First-principles data

Formula, Symmetry, Functional, Result
BaLaMgRuO6, I-4, r2SCAN, NN Ru–O separation 1.96 Å; NN Mg–O separation 2.07 Å; NN La–O separation 2.51 Å; NN Ba–O separation 2.70 Å
ZrTi2Pt4Sb4, I-42m, r2SCAN, NN Pt–Sb separation 2.63 Å; NN Ti–Pt separation 2.64 Å; NN Zr–Pt separation 2.68 Å
PuBi2Tl3Te6, "C2/m, monoclinic", r2SCAN+rVV10, NN Bi–Te separation 3.14 Å; NN Pu–Te separation 3.15 Å; NN Tl–Te separation 3.40 Å
SmTbS3, Pnma, r2SCAN, NN Tb–S separation 2.74 Å; NN Sm–S separation 2.79 Å
MnFe3Co4, Im-3m, r2SCAN, NN Fe–Co separation 2.46 Å; NN Mn–Co separation 2.46 Å
GaRuNiSc, "F-43m, cubic", r2SCAN, NN Ni–Ga separation 2.64 Å; NN Sc–Ru separation 2.64 Å
AlCeKS4, "P2_1/m, monoclinic", r2SCAN+rVV10, NN Al–S separation 2.20 Å; NN Ce–S separation 2.73 Å; NN K–S separation 3.09 Å
RuRhSb6, C2/m, r2SCAN+rVV10, NN Ru–Sb separation 2.61 Å; NN Rh–Sb separation 2.63 Å